{"compound": "Mg2Sn2Se3Te", "space_group": "Cm", "method": "GGA-PBEsol", "compression modulus [GPa]": 52}
{"compound": "ZnTl2Se4", "space_group": "No. 121", "method": "DFT-LDA", "compression modulus [GPa]": 36}
{"compound": "Ni2AgSn2", "space_group": "No. 156", "method": "PET-OMat-S (machine-learned potential)", "compression modulus [GPa]": 107}
{"compound": "YAgAs", "space_group": "No. 194", "method": "MACE-MPA-0 (machine-learned potential)", "compression modulus [GPa]": 82}
{"compound": "TiMoZn4", "space_group": "No. 123", "method": "HSE", "compression modulus [GPa]": 121}
{"compound": "RbAuSeS2", "space_group": "No. 15", "method": "MACE-MPA-0 (machine-learned potential)", "remark": "doubtful: it relaxed to a cell whose proportions differ from the given one's by over 8%", "compression modulus [GPa]": 12}
{"compound": "Cs2KAl3Bi3H3", "space_group": "No. 146", "method": "GGA-PBEsol", "compression modulus [GPa]": 24}
{"compound": "Sr2RuN2", "space_group": "No. 139", "method": "GGA-PBEsol", "compression modulus [GPa]": 73}
{"compound": "SrZnF5", "space_group": "No. 15", "method": "PET-MAD-S 1.6 (machine-learned potential)", "compression modulus [GPa]": 59}
{"compound": "MgCdZn2O4", "space_group": "No. 121", "method": "GGA-PBEsol", "compression modulus [GPa]": 128}
{"compound": "Mg4ZnS5", "space_group": "No. 87", "method": "GGA-PBEsol", "compression modulus [GPa]": 81}
{"compound": "Ru4S3OCl4", "space_group": "No. 156", "method": "rVV10", "compression modulus [GPa]": 47}